DFT results

Q: What does PBEsol give for intergranular diffusion of Al along the Σ9 (221)[1-10] symmetric tilt boundary in fcc Ir (remark: the same calculation in r2SCAN missed its lab check)?
A: The ΔE_seg (reference: most stable solute site in bulk Ir, negative = segregation favored) is -0.13 eV.